Simulation summary

At the PET-OMat-S (machine-learned potential) level, Mn₇As₄ in P6̄m2 shows a G_Hill of 39.60 GPa, a VRH-averaged elastic modulus E of 105.7 GPa, a C11 of 164.7 GPa, a C12 of 86.93 GPa, a C13 of 79.42 GPa and a C33 of 143.4 GPa. At the r2SCAN meta-GGA level, Ta₄PdIr₁₁ in P4/mmm (mid pair) shows a D(E) averaged from about 0.4 eV below to about 0.4 eV above EF of 0.364 states/eV per atom. At the r2SCAN meta-GGA level, N substituting for O (4-fold site) in SrPuO4 in R-3m (1 in 16) (remark: doubtful: the cells may be in different spin or electronic states, so their differences needn't come from the stated change) shows a D(E) averaged from about 0.4 eV below to about 0.4 eV above EF of 0.170 states/eV per atom and a largest local magnetic moment (spin contribution) of 1.962 μB. According to r2SCAN+D3(BJ), HfSnPtS₂Se₄ in Cm has an alloy formation enthalpy from the Cm parent compounds Sn₂PtS₂Se₄ and Hf₂PtS₂Se₄ of 9.946 meV/atom. At the r2SCAN meta-GGA level, a (110) film of Hf2Au3Cu (about 7 Å thick, with Ag for the outermost Au) shows a theoretical bandgap energy of 0.00 eV. According to DFT (PBEsol), arsenic at the phosphorus position (As_P) in LiZnPO₄ in I4̄ (1/5 substitution) (remark: doubtful: two programs disagree under PBEsol) has an energy of substitution of 4.12 eV. According to r2SCAN meta-GGA, LaMn₂B₂ in Fmmm has a total magnetic moment per atom of 0.79 Bohr magnetons per atom. According to N12-SX, a 2D sheet of Hf₃ZrS₈ in R3̄m (thickness 1 layer) has an electron affinity (EA) of 4.84 eV. According to DFT (PBEsol), a neutral missing oxygen atom (V_O) (site 4 of 4) in GdBiO₃ in Cm (30-atom simulation cell) has a cell spin magnetic moment of 42 μB and a largest local magnetic moment (spin contribution) of 6.847 μB. At the HSEsol level, a neutral missing vanadium atom (Va_V) (site 1 of 4) in V₈GaC₄ in P1̄ (26-atom simulation cell) shows a D(E) averaged from about 0.4 eV below to about 0.4 eV above EF of 0.462 states/eV per atom. According to DFT (PBEsol), potassium at the cesium position (K_Cs) in Cs₂NpBr₆ in Fm3̄m (1/8 substitution) (remark: doubtful) has an energy of substitution of 0.49 eV. According to optB86b-vdW, a neutral missing germanium atom (V_Ge) in LaZn₂GaGe in P4/nmm (40-atom simulation cell, with respect to the elemental phases) (remark: doubtful: it includes the strain energy of another functional's geometry) has a formation enthalpy of 1.31 eV. At the r2SCAN meta-GGA level, niobium at the titanium position (Nb_Ti) in TiRh₃In₂ in P4/mmm (1/4 substitution) shows a D(E) averaged from about 0.4 eV below to about 0.4 eV above EF of 0.581 states/eV per atom. According to WC, a neutral Mg vacancy (site 4 of 7) in Mg14NiSn in Amm2 (32-atom cell, from the pure elements) (remark: doubtful: it includes the strain energy of another functional's geometry) has a formation enthalpy of 0.89 eV. At the r2SCAN meta-GGA level, Ni₁₅AgB₈ in Imm2 shows a D(E) averaged from about 0.4 eV below to about 0.4 eV above EF of 0.583 states/eV per atom. According to HISS, Cu₃AgO₄ in Pmmm (remark: doubtful: a missing or small moment may come from starting with too little spin, or none) has a D(E) averaged from about 0.4 eV below to about 0.4 eV above EF of 0.346 states/eV per atom. At the DFT (PBEsol) level, indium at the platinum position (In_Pt) in Li₂PtH₆ in Fm3̄m (1/8 substitution) shows a cell spin magnetic moment of 1 μB and a largest local magnetic moment (spin contribution) of 0.105 μB. At the HISS level, the NbIr₈ (110) surface in I4/mmm (film 11.6 angstroms in thickness) (remark: doubtful: it includes the strain energy of another functional's geometry) shows an E_surf of 3.41 J m-2. According to r2SCAN meta-GGA, the (11-20) surface of Fe2CoNi4 in R3m (4.9 Å film) has a D(E) averaged from about 0.2 eV below to about 0.2 eV above EF of 0.852 states/eV per atom, a near-EF spin polarization of -61.55 % and a largest local magnetic moment (spin contribution) of 3.248 μB. At the r2SCAN meta-GGA level, a neutral missing fluorine atom (V_F) in CaAuF₄ in I4/mcm (24-atom simulation cell) shows a mean outward relaxation of the nearest neighbours around the defect of -0.136 Å and a largest displacement of a host atom of 0.619 Å. According to PBEsol+DMFT, MoPt₆Pd in P4/mmm has a largest long-lived d-shell local moment in the paramagnetic state of 0.248 μB and a max. d-shell μ_inst of 1.807 μB. According to r2SCAN meta-GGA, a neutral interstitial hydrogen atom (Hᵢ) in Au₄Cu in C2/m (30-atom supercell, Au-rich conditions) has a formation enthalpy of 0.83 eV. According to DFT (PBEsol), the (010) surface of In2PSb in Cm (4.4 Å film) has a valence band maximum below the vacuum level of 5.06 eV. According to r2SCAN+D3(BJ)-ATM, the BaCaCdAs₂ (110) surface in Cmc2₁ (film 8.6 angstroms in thickness) has a valence band maximum below the vacuum level of 3.13 eV.